Simulation summary

Within GW (G₀W₀@r2SCAN), a neutral Zn-on-Mg antisite (site 1 of 2) in Mg4CdZnO6 [C2/m] (24-atom cell) is found to have a theoretical largest eigenvalue gap in the neighborhood of the Fermi level of 4.124 eV and a theoretical gap between the highest occupied and lowest unoccupied levels of 4.124 eV.

Within LDA, a two-dimensional (2D) nanosheet of PtVSSe<sub>3</sub> [Cm, #8] (2-layer-thick film) is found to have a theoretical E<sub>g</sub> of 0.00 eV.

Within HISS, the (110) facet of PtGdSi [I4<sub>1</sub>md, #109] (film thickness 4.3 Å) is found to have a theoretical E<sub>g</sub> of 0.00 eV.

Within N12, the (100) surface of Co6Pd [I4/mmm] (6.3 Å film) is found to have a net spin moment of 1.49 μB/atom.

Within r2SCAN+SOC, Sc<sub>2</sub>SiS [Cmcm, #63] is found to have an electronic DOS in a window of about ±0.4 eV centered on the Fermi energy of 0.483 states/eV per atom.

Within optB88-vdW, the (100) facet of double perovskite ReCaBa<sub>2</sub>O<sub>6</sub> [I4/m, #87] (film thickness 11.8 Å) is found to have an electronic DOS in a window of about ±0.2 eV centered on the Fermi energy of 0.553 states/eV per atom.

Within CAM-B3LYP, O substituting for F in CaNiF6 [R-3] (1 in 24) is found to have a theoretical largest eigenvalue gap in the neighborhood of the Fermi level of 6.519 eV, a theoretical gap between the highest occupied and lowest unoccupied levels of 6.519 eV, a total spin magnetic moment of the cell of 1 μB and a maximum site-projected spin moment of 0.943 μB.

A two-dimensional (2D) nanosheet of Sn<sub>3</sub>S<sub>2</sub>Se<sub>4</sub> [C2/m, #12] (2-layer-thick film) was studied in HSE06@PBE, where its theoretical E<sub>g</sub> equals 1.52 eV.

Within SCAN+rVV10, the (100) surface of Ag2CdSiS4 [I-42m] (5.5 Å film) is found to have an ionization potential of 6.18 eV.

A Ga<sub>B</sub> center in Co<sub>3</sub>ZrB<sub>2</sub> [P6/mmm, #191] (1 out of 12) was studied in PET-OMat-S (machine-learned potential), where its substitution energy equals 1.09 eV.

Within PBEsol, SnPbGe5Se5Te2 [Imm2] is found to have a heat of formation of -0.23 eV/atom.

Within PBEsol, a (100)-oriented slab of InPd<sub>2</sub>Ti<sub>2</sub> (thickness: approx. 11 Å, indexing: ordered cell, substitution: Ag for outermost Pd) (remark: doubtful: the cells may be in different spin or electronic states, so their differences needn't come from the stated change) is found to have a workfunction of 3.89 eV.

Within r2SCAN, GaCuAu<sub>2</sub>Sc<sub>4</sub> [R-3m, #166] is found to have an electronic DOS in a window of about ±0.2 eV centered on the Fermi energy of 0.608 states/eV per atom.

The (11-20) facet of Mo<sub>2</sub>ZrSiC<sub>4</sub> [P3m1, #156] (film thickness 8.5 Å) was studied in HISS+SOC, where its electronic DOS in a window of about ±0.2 eV centered on the Fermi energy equals 0.193 states/eV per atom.

Within r2SCAN+SOC, Ti<sub>2</sub>NbHf<sub>3</sub>C<sub>6</sub> [C2/m, #12] is found to have an electronic DOS in a window of about ±0.4 eV centered on the Fermi energy of 0.184 states/eV per atom.

Within HSE06, the (001) facet of BiSnAu<sub>2</sub>In [C2/m, #12] (film thickness 8.1 Å) (remark: doubtful: it includes the strain energy of another functional's geometry) is found to have a surface energy σ of 0.35 J m⁻².

The (010) facet of TbSeO<sub>3</sub>Cl [Pnma, #62] (film thickness 7.0 Å) was studied in PBEsol, where its maximum site-projected spin moment equals 5.789 μB.

Within r2SCAN+D3(BJ), the (010) facet of Mg<sub>2</sub>SiO<sub>4</sub> [Fddd, #70] (film thickness 4.7 Å) is found to have an electron affinity (EA) of 3.25 eV.

cubic TiS<sub>2</sub> was studied in rMS-RPBEl, where its theoretical gap between the highest occupied and lowest unoccupied levels equals 0.000 eV.

A S<sub>I</sub> center in Au<sub>2</sub>Cs<sub>3</sub>I [P4/mmm, #123] (1 out of 4) was studied in r2SCAN, where its unit cell dimension a equals 4.359 Å, its unit-cell parameter c equals 13.12 Å, its mean dopant-site bond length (CN = 14) equals 4.049 Å and its volumetric strain based on volume per atom equals -2.503 %.

Within r2SCAN+rVV10, HgPb<sub>2</sub>S<sub>2</sub>I<sub>2</sub> [C2/m, #12] is found to have a unit cell dimension a of 13.93 Å, a unit-cell edge length b of 4.398 Å and a unit-cell parameter c of 9.108 Å.

A neutral Ni<sub>Cu</sub> center in CuNi<sub>2</sub>Ti [P4/mmm, #123] (32-site supercell, all Δμ = 0 relative to the elemental phases) was studied in HSE06 (remark: doubtful: it includes the strain energy of another functional's geometry), where its E<sub>f</sub> equals -0.08 eV.

Within PET-MAD-S 1.6 (machine-learned potential), an Y<sub>Hf</sub> center in V<sub>2</sub>Hf<sub>2</sub>C<sub>3</sub> [C2/m, #12] (1 out of 10) is found to have a substitution energy of 1.27 eV.

Within HSE06, a (010)-oriented slab of BiSb<sub>3</sub>Te<sub>6</sub> (≈8-Å-thick layer, indices in the ordered crystal's lattice basis) is found to have a theoretical E<sub>g</sub> of 1.04 eV.